{"formula": "Li6TlSn8Br24", "sg": "C2, monoclinic", "xc": "PBE0", "band gap by PBE0 [eV]": 2.06}
{"formula": "GdBi6Ge5SbTe14", "sg": "Cm, monoclinic", "xc": "PBE0", "band gap by PBE0 [eV]": 1.70}
{"formula": "Y2Mo3O12", "sg": "R-3c, rhombohedral", "observed": "Y2Mo3O12 (phase not stated): optical gap = 4.1 eV (undoped, sol-gel sample, absorbs water, optical absorption)", "xc": "PBE0", "band gap by PBE0 [eV]": 6.25}
{"formula": "Rb4Hf2B7N7F12", "sg": "P-3", "xc": "PBE0", "band gap by PBE0 [eV]": 6.36}
{"formula": "Ca2AlTaO6", "sg": "P21/c", "xc": "PBE0", "band gap by PBE0 [eV]": 6.65}
{"formula": "MgZnSnO4", "sg": "P4122, tetragonal", "xc": "PBE0", "band gap by PBE0 [eV]": 4.71}
{"formula": "Gd2O3", "sg": "Ia-3, cubic", "observed": "band gap = 5.5 eV", "xc": "PBE0", "band gap by PBE0 [eV]": 5.87}
{"formula": "GdGe39AsSe32S7", "sg": "P1, triclinic", "xc": "PBE0", "band gap by PBE0 [eV]": 2.04}
{"formula": "CsMgTaO4", "sg": "I-4", "xc": "PBE0", "band gap by PBE0 [eV]": 6.45}